Formula, Symmetry, Theory, net magnetic moment μ [μB per atom]
NaCd4P3, R-3m, r²SCAN, 0.0